Computed values

Task: estimate the r²SCAN+rVV10 result for the reaction HfCl4 → HfCl3* + Cl* at a full inhibitor layer of butanethiol (bound by BuSH → C4H9* + S* + ½ H2; 2.7 per nm²), less one molecule per cell, on bare W(110) (1.48 nm² cell) (remark: an unconfirmed saddle).
Answer: q_Bader of the reacting W atom at the transition state 0.09 e, q_Bader of the reacting Hf atom at the transition state 2.07 e and q_Bader of the reacting Cl atom at the transition state -0.66 e